First-principles data

At the DFT-r2SCAN level, an O atom (neighbours Zn at 1.87 Å (which has 4 O), Zn at 1.93 Å (4 O), Zn at 1.93 Å (4 O), In at 2.29 Å (4 O); 2.53 Å from the defect) at an O vacancy with one H 2.8 Å away (charge -1; as H on metal; the missing O was bonded to 1 In, 1 Ga and 2 Zn; the metals nearest to the vacant site are Ga at 1.5 Å, In at 1.8 Å, Zn at 2.7 Å, Zn at 2.9 Å and Zn at 3.0 Å) in amorphous In-Ga-Zn oxide (In:Ga:Zn = 3:1:2) (remark: not checked against measurements; a learned potential made the glass; it may ionize in a larger cell; metals trap two of the electrons, and in HSE06 such forms are almost never as stable as charge +1; without the cell's charged background, about 0.2 eV higher per unit of positive charge; with the core hole its sign may differ) shows an initial-state ΔBE(O 1s) vs. the O mean in the defect-free film of -0.44 eV and an initial-state ΔBE(O 1s) vs. the same atom without the defect of -0.74 eV.
At the rev-vdW-DF2 level, SiH3Cl adsorbed on Si-terminated IrSi(011) (axes b < a < c) precovered with 8.9 Cl per nm² (1.57 nm² cell) (remark: this method missed its lab check on clean surfaces) shows an adsorption energy E_ads (negative = bound) of -0.26 eV.
At the DFT-r2SCAN level, an In atom (bonded to 6 O at 2.13 to 2.49 Å) in amorphous In-Ga-O with In:Ga = 3:1 (no defects, quench #6) (remark: such values missed their lab check, which had only other elements; a learned potential made the glass) shows a ¹¹⁵In quadrupolar coupling constant C_Q of 242 MHz and an electric-field-gradient (EFG) asymmetry η of 0.35.
At the r²SCAN+rVV10 level, AlInTe3 quintuple layer of α-In2Se3 type (Te-In-Te-Al-Te from the top) (reversed polarity (4-fold metal at top), cell clamped to the polar one (4-fold metal at bottom)) (remark: not checked against measurements) shows a min. Al-Te bond length (Al CN 6) of 2.78 angstrom, a d_max(Al–Te) for 6-coordinated Al of 2.94 angstrom, a min. In-Te bond length (In CN 4) of 2.73 angstrom and a d_max(In–Te) for 4-coordinated In of 2.82 angstrom.
At the PBEsol ΔSCF on r²SCAN+rVV10 geometries level, a C atom (in CH4AlO; bonded to 3 H and Al) of the adsorbed product of the step O-AlMe2* + H2O → O-AlMe(OH)* + CH4 (earlier: AlMe3 monomer binds at O-H and loses Me as CH4) on non-crystalline HfO2 carrying 6.7 OH per nm² of surface (0.84 nm⁻² coverage) (remark: its lab check passed, but had no case like this; one small patch, and a learned potential made the glass; the product may have lower forms) shows a C 1s BE (vs. E_vac of the adsorbate-free surface, one-point calibration to experiment) of 288.22 eV.
According to RPBE ΔSCF on r²SCAN+rVV10 geometries, a C atom (bonded to H, N and C, and to Ta of the surface; C-N 1.40 Å, C-C 1.43 Å, C-surface Ta 2.27 Å) of intact adsorbed pyridine on clean Ta(110) (0.81 nm⁻² coverage) (remark: its lab check passed, but had no case like this) has a C 1s binding energy (referenced to the Fermi level, calibrated to one measured line) of 285.16 eV.
According to r²SCAN+rVV10, a free-standing (100) film of 6 cation layers cut from β (C2/m) Ga2O3 (indexed on a 12.2 × 3.0 × 5.8 Å cell, 2×1 cell, bare, doped with 1 Sn for Ga and 1 N for O per 35 Å² cell, dopants in the middle layers) (remark: not checked against measurements) has a solution energy (taking up rutile SnO2 and NH3 and giving off β-Ga2O3 and H2O) of 1.956 eV per Sn and a magnitude of the change in the vacuum-level step ΔE_vac due to doping of 0.17 eV.
According to rev-vdW-DF2//r²SCAN+rVV10, the reaction Zn(C2H5)2(g) → ZnC2H5* + C2H5* (dissociative adsorption; ZnC2H5 goes to the P atom and C2H5 to the Ga atom) at two bonded surface atoms (bare Ga and bare P) on clean (110) GaP (computational cell spanning 1.25 nm^2) (remark: not checked against measurements) has a reactant adsorption energy (negative if bound) of -0.87 eV and a reaction energy relative to the separated reactants of -1.55 eV.
According to r²SCAN+rVV10, w-AlN with 6.25% Si and 2.08% compensating vacancies on the cation sublattice ((0001) thin film, -1% epitaxial strain, one Al44Si3N48 SQS supercell, lowest unconstrained path found for ferroelectric switching of 48 f.u.) (remark: not checked against measurements) has an energy barrier for polarization reversal of 72.4 meV per formula unit.
At the HSE06 at r²SCAN's lattice level, a vacancy of Zn next to interstitial H in zinc-blende ZnSe (F-43m) (charge -1, C3v symmetry, local vibrational mode: the highest of 2, mainly a stretch of Se-H) shows an ω_harm (64-site cell, 1 k-point) of 2293 cm^-1.
At the rev-vdW-DF2 level, Co(acac)3 adsorbed on Co/Si-terminated CoSi(100) precovered with 14.1 Si per nm² (1.56 nm² cell, acac: acetylacetonate) (remark: this method missed its lab check on clean surfaces; the surface itself rearranges) shows an adsorption energy E_ads (negative = bound) of -0.82 eV and a change in adsorbate binding energy from the clean surface (positive = weakened, negative = strengthened) of 1.34 eV.
According to r²SCAN molecular dynamics, one impact of a neutral 35 eV Ar atom on a-Si3N4 with F and NH after structural rearrangement (straight down the normal, aimed 1.77 Å off the H atom sitting 0.7 Å above the top and 1.30 Å off the N atom at the top, slab at 0 K) (remark: not checked against measurements; one trajectory, not a mean; a learned potential made the glass) has a kinetic energy of the reflected argon atom of 2.66 eV, a fraction of incident energy retained by the reflected Ar of 7.6 %, an angle between the outgoing direction of the reflected Ar and the surface normal of 29 degrees and an angle between the incident and final velocities of the scattered Ar of 151 degrees.
According to DFT-r2SCAN, an O atom (bonded to 1 In, 1 Ga and 1 Zn; 2.71 Å from the defect) at interstitial H (charge -1; as H on metal; nearest metals Ga at 1.6 Å, Zn at 1.9 Å, Zn at 3.1 Å, In at 3.2 Å and In at 3.3 Å) in amorphous InGaZnO_x (In/Ga/Zn molar ratio 2/1/3) (remark: such values missed their lab check; a learned potential made the glass; usually not the lowest form at this charge; includes a lasting rearrangement of the glass) has a NQCC C_Q for ¹⁷O of 3.15 MHz and an electric-field-gradient (EFG) asymmetry η of 0.63.
According to LC-ωPBE-D3(BJ)/SMD//B3LYP-D4, the aqueous oxidation of the Si-Si bond of Si(OH)-Si at a corner of a ten-atom cage cut from silicon and capped with H, as on a (111) face (a cluster model of silicon) by peracetic acid with HF (+3 explicit H2O, [preassociated etchant] = 1 M, stepwise oxidation) (remark: this method missed its lab check) has a Gibbs energy change ΔG for forming the prereaction complex from the separated reactants at 25 °C of 12.0 kJ/mol, a G(TS1) − ΣG(isolated reactants) at 25 °C (Si–O bond formation and 2 H transfers) of 80.6 kJ/mol, a ΔG(INT) vs. separated reactants (adduct, 25 °C) of 68.2 kJ/mol, a TS2 free energy at 25 °C referenced to infinitely separated reactants (Si-O bond making, Si-Si and O-O bond breaking) of 106.2 kJ/mol and a ΔG of the product complex vs. separated reactants (25 °C) of -480.9 kJ/mol.
According to r²SCAN on HSE06 geometries, the Cd-Mn pair (Cd_Ga–Mn_Ga) in wurtzite gallium nitride (charge 0, spin 3/2, about Cs symmetry, nucleus: Ga with 4 N at 1.93 to 1.96 Å, 3.21 Å from the atom with the most spin, mean of 2 alike) has an e²qQ/h for ⁶⁹Ga of 13.2 MHz and a Voronoi atomic spin population ρ of 0.014 electrons.
According to transition-state theory on RPBE, an isolated W adatom on Pt(111) covered with 0.25 ML of S (remark: not checked against measurements; it has partly or wholly broken a bond of the surface; the added element's arrangement is assumed; the prefactor is assumed, and may be tenfold off) has a Γ_hop per path in the easiest direction at 25 °C of 7.0 s⁻¹, a Γ_hop per path in the easiest direction at 100 °C of 2200 s⁻¹, a Γ_hop per path in the easiest direction at 250 °C of 1.7e+06 s⁻¹ and a Γ_hop per path in the easiest direction at 400 °C of 7.1e+07 s⁻¹.